| formula | symmetry | method | average distance d$_{avg}$ from Ni to the 14 nearest atoms [Å] |
|---|---|---|---|
| MgSc$_5$Cu$_3$Ni$_3$ | No. 44 | r2SCAN | 2.935 |
| W$_4$Mo$_4$CoNi | No. 1 | r2SCAN | 2.865 |